* Al2 In1 P2 Sb1 (space group P3m1, #156): r²SCAN unit-cell parameter a 4.098 Å, lattice parameter c 10.24 Å
* Ga5Al2As5Sb2 (space group Cm), neutral As vacancy (site 4 of 5), 42-atom cell, from the pure elements: DFT-LDA (remark: doubtful: it includes the strain energy of another functional's geometry) ΔEf 3.3 eV
* La1 N2 (space group I4/mmm, #139): MS0 DOS within ~0.4 eV of EF 0.558 states/eV per atom
* InAlBP3 (space group P3m1), (11-20) surface, 9.3 Å film: HSE average nearest-neighbor distance 2.186 Å, separation of the film's two opposite outermost atomic planes 8.682 Å, minimum distance between any two atoms 1.910 Å
* As3 Ga5 P1 Sb1(010) (space group Cm, #8), 4.0-Å-thick slab: HSE E_vac − E_CBM 3.4 eV
* Ge2 Ru1 Zr2(100) (space group P4/mbm, #127), 9.7-Å-thick slab: HSE calculated bandgap energy 0.0 eV
* Al3 In1 P2 Sb2 (space group P3m1, #156), neutral antimony antisite on the indium site, supercell of 32 atoms: GW (G0W0@r²SCAN) calculated widest gap in the density of states around EF 0.466 eV, calculated occupied-unoccupied gap 0.466 eV
* Mg2 Mn1 O6 Pb1 (space group R3, #146), tantalum substituting for lead, 1/4 substitution: r²SCAN unit-cell parameter a 5.168 Å, lattice parameter c 13.87 Å, avg. dopant–NN distance (6 neighbors) 2.008 Å, relative change in mean atomic volume -0.518 %